Simulation summary

## hexagonal TaTe₂ (P6₃/mmc, hexagonal), two-dimensional structure, layer count 1
rSCAN results
remark: doubtful: it includes the strain energy of another functional's geometry
formation energy: -0.38 eV/atom

## monoclinic Sb₄As₂PNF₂ (Cm, monoclinic)
DFT-PBE results
formation energy: -0.36 eV/atom